Computed values

| Crystal | Space group | Method | Result |
|---|---|---|---|
| Rb2BaOsO6 | C2/m | r²SCAN with the gap of HSE06, with independent particles | extinction coefficient k of the film at 193 nm 0.00; optical constant n of the film at a wavelength of 193 nm 1.56 |
| NaIrIn5 | P4/mmm | r²SCAN, with independent particles | extinction coefficient k of the film at 193 nm 1.84; optical constant n of the film at a wavelength of 193 nm 0.79 |
| CsHgTl4 | P-6m2 | r²SCAN, with independent particles | extinction coefficient k of the film at 193 nm 1.18; optical constant n of the film at a wavelength of 193 nm 0.79; absorber thickness for OD = 3 at λ = 193 nm 97 nm |
| Er4Pb2C | I4/mmm | r²SCAN, with independent particles | extinction coefficient k of the film at 193 nm 2.25; optical constant n of the film at a wavelength of 193 nm 1.05 |
| CaNi(CO3)2 | R-3 | r²SCAN+U with the gap of HSE06, with independent particles | extinction coefficient k of the film at 193 nm 0.17; optical constant n of the film at a wavelength of 193 nm 1.91 |
| Sr2Rh3Sb | R-3m | r²SCAN, with independent particles | extinction coefficient k of the film at 193 nm 1.45; optical constant n of the film at a wavelength of 193 nm 1.45; absorber thickness for OD = 3 at λ = 193 nm 75 nm |
| Ba2NiZn | Amm2 | r²SCAN+rVV10, with independent particles | extinction coefficient k of the film at 193 nm 1.18; optical constant n of the film at a wavelength of 193 nm 0.90; absorber thickness for OD = 3 at λ = 193 nm 95 nm |
| IrSbSe4 | C2/m | r²SCAN+rVV10 with the gap of HSE06, with independent particles | extinction coefficient k of the film at 193 nm 2.22; optical constant n of the film at a wavelength of 193 nm 1.77 |
| TiNi7 | P4/mmm | r²SCAN, with independent particles | extinction coefficient k of the film at 193 nm 1.92; optical constant n of the film at a wavelength of 193 nm 1.00 |
| Ni3InH | Pm-3m | r²SCAN, with independent particles | extinction coefficient k of the film at 193 nm 1.72; optical constant n of the film at a wavelength of 193 nm 1.95 |
| Ag3Au2 | P-1 | r²SCAN, with independent particles | extinction coefficient k of the film at 193 nm 1.19; optical constant n of the film at a wavelength of 193 nm 1.23 |
| La2CuAg | Amm2 | r²SCAN, with independent particles | extinction coefficient k of the film at 193 nm 1.63; optical constant n of the film at a wavelength of 193 nm 1.34 |
| Ti4Co25 | I-43m | r²SCAN, with independent particles | extinction coefficient k of the film at 193 nm 1.93; optical constant n of the film at a wavelength of 193 nm 1.00; absorber thickness for OD = 3 at λ = 193 nm 59 nm |
| V3Fe3C | Fd-3m | r²SCAN, with independent particles | extinction coefficient k of the film at 193 nm 2.32; optical constant n of the film at a wavelength of 193 nm 1.39 |
| scandium tellurate | P321 | r²SCAN with the gap of HSE06, with independent particles | extinction coefficient k of the film at 193 nm 0.26; optical constant n of the film at a wavelength of 193 nm 2.55 |
| LiSnP | P6_3mc | r²SCAN+rVV10 with the gap of HSE06, with independent particles | extinction coefficient k of the film at 193 nm 2.56; optical constant n of the film at a wavelength of 193 nm 1.05 |
| Mg3Ir | P63/mmc | r²SCAN, with independent particles | extinction coefficient k of the film at 193 nm 1.33; optical constant n of the film at a wavelength of 193 nm 1.27; absorber thickness for OD = 3 at λ = 193 nm 83 nm |
| Mn3NiP2 | P-62m | r²SCAN, with independent particles | extinction coefficient k of the film at 193 nm 2.00; optical constant n of the film at a wavelength of 193 nm 2.10; absorber thickness for OD = 3 at λ = 193 nm 52 nm |
| Al7C3N3 | P6_3mc | r²SCAN, with independent particles | extinction coefficient k of the film at 193 nm 1.42; optical constant n of the film at a wavelength of 193 nm 3.01; absorber thickness for OD = 3 at λ = 193 nm 71 nm |
| 3R-Pr2Ni7 | - | r²SCAN, with independent particles | extinction coefficient k of the film at 193 nm 1.98; optical constant n of the film at a wavelength of 193 nm 1.09; absorber thickness for OD = 3 at λ = 193 nm 57 nm |
| Tm2RuSn2 | C2/m | r²SCAN+rVV10, with independent particles | extinction coefficient k of the film at 193 nm 2.15; optical constant n of the film at a wavelength of 193 nm 1.67 |
| ScPt2In2 | Pmmn | r²SCAN+rVV10, with independent particles | extinction coefficient k of the film at 193 nm 2.03; optical constant n of the film at a wavelength of 193 nm 1.51 |
| Ho10Pb4C3 | I4/mmm | r²SCAN, with independent particles | extinction coefficient k of the film at 193 nm 1.90; optical constant n of the film at a wavelength of 193 nm 0.99 |
| HfHg6 | P4/mmm | r²SCAN, with independent particles | extinction coefficient k of the film at 193 nm 1.57; optical constant n of the film at a wavelength of 193 nm 0.63 |
| MgMo2O4 | Fd-3m | r²SCAN+U with the gap of HSE06, with independent particles | extinction coefficient k of the film at 193 nm 0.88; optical constant n of the film at a wavelength of 193 nm 2.76 |
| Ho2V2C3 | C2/m | r²SCAN, with independent particles | extinction coefficient k of the film at 193 nm 1.86; optical constant n of the film at a wavelength of 193 nm 1.62; absorber thickness for OD = 3 at λ = 193 nm 58 nm |
| wolframite-type manganese(II) molybdate | - | r²SCAN+U with the gap of HSE06, with independent particles | extinction coefficient k of the film at 193 nm 1.21; optical constant n of the film at a wavelength of 193 nm 1.97 |
| Sc3ZnN | Pm-3m | r²SCAN, with independent particles | extinction coefficient k of the film at 193 nm 1.83; optical constant n of the film at a wavelength of 193 nm 1.16; absorber thickness for OD = 3 at λ = 193 nm 61 nm |
| Th3C2O | Immm | r²SCAN+rVV10, with independent particles | extinction coefficient k of the film at 193 nm 1.27; optical constant n of the film at a wavelength of 193 nm 2.05 |
| Ti5Te4 | I4/m | r²SCAN, with independent particles | extinction coefficient k of the film at 193 nm 1.95; optical constant n of the film at a wavelength of 193 nm 2.05 |
| Ti7W8 | P42/mnm | r²SCAN, with independent particles | extinction coefficient k of the film at 193 nm 2.70; optical constant n of the film at a wavelength of 193 nm 1.17; absorber thickness for OD = 3 at λ = 193 nm 41 nm |
| Bi3InSe6 | R3m | r²SCAN with the gap of HSE06, with independent particles | extinction coefficient k of the film at 193 nm 1.63; optical constant n of the film at a wavelength of 193 nm 0.99 |